Simulation summary

Compound	Space group	Case	Method	Result
Al8Cu3Rh	C2	-	SevenNet-0 (machine-learned potential)	Voigt–Reuss–Hill shear modulus 5.90 GPa; Young's modulus (Voigt–Reuss–Hill average) 17.33 GPa
GaN3Sc2	P3m1	-	RPBE	calculated lowest direct band-gap energy E_dir 2.239 eV
BaCd2Cr6O12	P-6	-	PBE+U	cell volume per atom 11 Å³/atom
Mn3Ru3Sn2	P4mm	constrained to the Mn3Co3Sn2 lattice	PBE	D(E) averaged from about 0.2 eV below to about 0.2 eV above EF 0.985 states/eV per atom; spin polarization near the Fermi level 7.33 %; largest atomic spin magnetic moment 2.430 μ_B